Task: estimate the optB86b-vdW result for a Sn-for-Si substitution (9-fold site) in hexagonal Pd6LaSi4 [P-6m2, No. 187] (1/12 substitution).
Answer: density of electronic states g(E) within roughly 0.4 eV on either side of the Fermi level 0.455 states/eV per atom

Task: estimate the r2SCAN meta-GGA result for triclinic NbO2(1 0 0) [P-1, No. 2] (8.3 Å thick film).
Answer: surface energy per unit area 0.94 J/m2

Q: What does HSE06 hybrid DFT give for Sc substituting for Ga in V2GaC [P63/mmc] (1 in 8)?
A: The density of electronic states g(E) within roughly 0.4 eV on either side of the Fermi level is 0.432 states/eV per atom.

Task: estimate the WC result for a neutral Au-on-Fe antisite in tetragonal AuFeSc2 [P4/mmm, No. 123] (calculated in a cell of 32 atoms).
Answer: density of electronic states g(E) within roughly 0.4 eV on either side of the Fermi level 0.673 states/eV per atom

Q: What does v2-sregTM give for a thin (100)-oriented layer of GaCo3 (~7 Å thick)?
A: The electron work function is 4.60 eV.

Q: What does TM give for orthorhombic Ti3S [Cmcm, No. 63]?
A: The calculated bandgap is 0.00 eV.
Experiment gives Ti3S (phase not stated) a band gap of 0 eV (metallic, no gap).

Q: What does r2SCAN+SOC give for Sr5Al5Sn [P-6m2] (remark: doubtful)?
A: The density of electronic states g(E) within roughly 0.4 eV on either side of the Fermi level is 0.351 states/eV per atom.

Q: What does HSEsol give for orthorhombic Cd3Mg2Se2Te3 [Imm2, No. 44]?
A: The calculated widest gap in the density of states around EF is 1.800 eV and the calculated occupied-unoccupied gap is 1.800 eV.

Task: estimate the r2SCAN+rVV10 result for a Se-for-S substitution in orthorhombic CoAsS [Pmn2_1, No. 31] (1/8 substitution) (remark: doubtful: it includes the strain energy of another functional's geometry).
Answer: energy of substitution 0.56 eV

Task: estimate the r2SCAN meta-GGA result for a N-for-P substitution in tetragonal BeSiP2 [I-42d, No. 122] (1/32 substitution).
Answer: unit-cell parameter a 5.085 angstrom, cell length c 10.13 angstrom, doped-site bond distance d_avg, averaged over the 4 nearest neighbours 1.867 angstrom and lattice volume change on a per-atom basis -1.937 %

Q: What does r2SCAN meta-GGA give for a Ga-for-C substitution in rhombohedral B6C [R-3m, No. 166] (25% Ga-doped) (remark: doubtful: the average over energy may be far from the value at the Fermi level itself, and can even change the other way)?
A: The density of electronic states g(E) within roughly 0.4 eV on either side of the Fermi level is 0.131 states/eV per atom.

Task: estimate the DFT (PBEsol) result for cubic BiPtSe(0 0 1) [P2_13, No. 198] (9.7 Å thick film).
Answer: electron work function 4.42 eV

Task: estimate the PET-OMAD-S (machine-learned potential) result for orthorhombic HgMgSe2 [Pmn2_1, No. 31].
Answer: compression modulus 47 GPa

Q: What does r2SCAN meta-GGA give for monoclinic In2Ni4Ti3ZrSb2 [C2, No. 5] (remark: doubtful)?
A: The me* is 0.70 m0.

Task: estimate the TASK result for a freestanding sheet of monoclinic AlCrSe3 [P2_1/m, No. 11] (2 ML).
Answer: calculated bandgap 0.85 eV

Task: estimate the HSE06 hybrid DFT result for the (0001) surface of ScAl2Si2 [P-3m1] (18.5 Å film).
Answer: density of electronic states g(E) within roughly 0.2 eV on either side of the Fermi level 0.362 states/eV per atom

Task: estimate the DFT (PBEsol) result for cubic OsCs2Cl6(1 1 1) [Fm-3m, No. 225] (11.7 Å thick film).
Answer: electron work function 4.83 eV

Q: What does vdW-DF3-opt1 give for tetragonal Pt4RhCuTi6 [I4/mmm, No. 139]?
A: The E_f is -0.76 eV/atom.

Q: What does DFT-LDA give for orthorhombic Mo3Ti(0 1 0) [Cmmm, No. 65] (11.2 Å thick film)?
A: The electron work function is 4.96 eV.

Task: estimate the HSE06+D3 result for a sheet of InGaS2 [Cm] (2 layers).
Answer: calculated minimum direct band gap 3.095 eV

Q: What does DFT (PBEsol) give for a (101) film of W2Mo (about 12 Å thick ({310} on the underlying cubic axes), with Cr for the outermost W)?
A: The electron work function is 4.16 eV.

Q: What does HSE06 hybrid DFT give for Ba2AgZn3Sb4 [C222]?
A: The density of electronic states g(E) within roughly 0.4 eV on either side of the Fermi level is 0.202 states/eV per atom.

Task: estimate the HSE06 hybrid DFT result for a thin (10-10)-oriented layer of Ga2InNi2 (film thickness ~11 Å, plane indexed on the ordered lattice, Zn replacing the outermost Ga atoms).
Answer: density of electronic states g(E) within roughly 0.2 eV on either side of the Fermi level 0.348 states/eV per atom

Task: estimate the mBEEF result for Rb2PdSSe [Imm2].
Answer: calculated minimum direct band gap 1.933 eV

Q: What does SG4 give for the (11-20) surface of W2RuIr4Cu [P3m1] (6.8 Å film) (remark: doubtful: it includes the strain energy of another functional's geometry)?
A: The surface energy per unit area is 3.46 J/m2.

Task: estimate the r2SCAN meta-GGA result for tetragonal AlPtLaSi2(1 0 0) [I4mm, No. 107] (8.7 Å thick film).
Answer: electron work function 4.05 eV

Q: What does HSE06 hybrid DFT give for a Bi-for-Hf substitution in a sheet of Zr2HfS6 (1/4 substitution)?
A: The electron work function is 7.08 eV.

Q: What does r2SCAN meta-GGA give for a Br-for-S substitution in monoclinic SnHgCu2S2Se2 [C2, No. 5] (1/8 substitution)?
A: The energy of substitution is 0.53 eV.

Task: estimate the DFT (PBEsol) result for monoclinic ZrSrO3 [C2/m, No. 12].
Answer: unit-cell parameter a 11.76 angstrom, length of lattice vector b 3.847 angstrom and cell length c 6.700 angstrom

Task: estimate the r2SCAN+SOC result for a Re-for-Pt substitution (10-fold site) in orthorhombic Pt3Ge2 [Cmcm, No. 63] (8.33% Re-doped).
Answer: density of electronic states g(E) within roughly 0.4 eV on either side of the Fermi level 0.407 states/eV per atom

Task: estimate the r2SCAN meta-GGA result for Mg6Y6Rh2Ag2ZnAu [P-6].
Answer: density of electronic states g(E) within roughly 0.4 eV on either side of the Fermi level 0.705 states/eV per atom and ΔE_mix vs. P-6 Mg3Y3RhAgZn and P-6 Mg3Y3RhAgAu 2.904 meV atom⁻¹

Task: estimate the SevenNet-l3i5 (machine-learned potential) result for trigonal Zn3CdBe4Te8 [P3m1, No. 156].
Answer: stiffness matrix element C44 15.74 GPa and Poisson's ratio from the Hill-averaged bulk and shear moduli 0.305